First-principles data

crystal, space group, system, method, remark, result
reaction Si3H8* + F* → SiH3SiH2SiH2* + HF* on Ru/Si-terminated CsCl-type RuSi(110) precovered with 12.3 F per nm², -, 0.97 nm² cell, rev-vdW-DF2, "the layer has a lower arrangement that the search missed; the barrier may be too high, as the path starts above the reactants' lowest state; the surface itself rearranges; the layer rearranges into a lower form than its reference; may include a further rebuilding of the surface", Si-H distance in the transition state (breaking bond) 2.26 Å; H-F distance in the transition state (forming bond) 1.36 Å; magnitude of the transition state's imaginary frequency (rigid slab) 801 cm-1; net Bader charge on the adsorbate in the transition state 0.35 e; zero-point correction to the forward barrier -0.10 eV
amorphous Ga-Zn oxide (Ga:Zn = 1:1), -, "Ga atom (bonded to 5 O at 1.82 to 2.28 Å), defect-free, quenched sample 3", r2SCAN with semicore states, such values missed their lab check; a learned potential made the glass, quadrupole coupling C_Q of ⁷¹Ga -32.3 MHz
HCOOH* → COOH* + H* on Ru(0001) with 1.9 chd per nm², -, "1.59 nm² cell, chd: 1,3-cyclohexadiene", rev-vdW-DF2, this method missed its lab check on clean surfaces' barriers; any barrier to entering the layer is left out, energy of the transition state relative to the gas-phase reactant -0.52 eV
HfH(NH)* dissociation to Hf(NH)* + H* on the HfN(100) surface exposing both Hf and N, -, -, r2SCAN+rVV10//rev-vdW-DF2, this method puts whole depositions too far uphill, reaction energy (each species adsorbed separately) 0.80 eV
crystalline InGaZnO4 (R3m) at a substitutional V doping level of 1.4×10²¹/cm³ (Ga-site fraction 11.1%), -, "crystal with Ga and Zn in separate layers, periodic array of neutral dopants, at the undoped r2SCAN lattice, site symmetry m, no spin-orbit coupling", HSE06 on r2SCAN geometries, "not checked against measurements; another form is close in energy, and other methods may prefer it", mean energy of the majority-spin V d level in the conduction band (above the valence band edge) 5.18 eV; bottom of the majority-spin V d level in the conduction band (above the valence band edge) 4.93 eV; top of the majority-spin V d level in the conduction band (above the valence band edge) 5.45 eV; filling of the majority-spin V d level in the conduction band 0.0 %; share on V of the majority-spin V d level in the conduction band 69 %
α-cristobalite SiO2(101) with 4.9 single silanols per nm², -, "band of the Si-O stretch of O bonded to Ru and Si (one mode per cell) at the reacting site after the step O-H* + Ru(EtCp)(dmpd) → O-Ru(EtCp)* + Hdmpd (dmpd = 2,4-dimethylpentadienyl), 1.6 nm² cell", r2SCAN+rVV10, the product may have lower forms, share of the named motion in the band 76 %
(111) face of TiN with NH filling all positions of the missing next nitrogen layer, -, "F atom (bonded to Ti of the surface) of adsorbed atomic F, coverage 1.08 per nm²", r2SCAN on r2SCAN+rVV10 geometries, an idealized termination; a bond of the surface opens, Bader charge of F (ground state) -0.68 e
CH3C(C)C(C)CH2* dissociation to CH2C(C)C(C)CH2* + H* on the RuAl(110) surface exposing both Al and Ru, -, -, harmonic transition-state theory on optB88-vdW//rev-vdW-DF2, the same calculation in rev-vdW-DF2 missed its lab check on barriers, "log10 of the forward rate constant in s⁻¹ (200 °C) 5.7; log10 of the forward rate constant in s⁻¹ (300 °C) 6.9; log10 of the forward rate constant in s⁻¹ (400 °C) 7.7; log10 of the backward rate constant in s⁻¹ (300 °C, per site at unit coverages) 5.6"
WC, P-6m2, "vacancy-assisted Zn migration, on C's site, paired with a vacancy of C", PBEsol on r2SCAN geometries, the same calculation in r2SCAN missed its lab check, activation energy of diffusion at a fixed vacancy concentration 2.35 eV
alpha-Al2O3, R-3c, "C-Y pair (C_O–Y_Al), charge +3, spin 1/2, about C1 symmetry, nucleus: O with 1 C at 1.41 Å, 2 Al at 1.91 to 2.11 Å and 1 Y at 2.39 Å, 1.41 Å from the atom with the most spin", r2SCAN on HSE06 geometries, -, quadrupole coupling eQVzz/h of ¹⁷O -8.01 MHz; net spin on the atom (in its Voronoi cell) 0.067 electrons
clean m-HfO2(001), -, "surface Hf atom (bonded to 6 O and H; 1.0 Å below the adsorbate-free surface's top heavy atom) beside reacted Si2H6 (split into H5Si2 (on Hf and O) and H (on Hf)), coverage 0.95 per nm²", r2SCAN+rVV10, "the surface is metastable, as it has a lower form; other products may be lower", shortest bond length Hf-O 2.01 Å; longest bond length Hf-O 2.65 Å; bond length Hf-H 2.13 Å
"isolated W(ads) on biaxially strained Pt(111) (ε = −3%, compressive)", -, -, r2SCAN+rVV10, the program warned about an electronic state, energy change on exchange with a surface atom -2.539 eV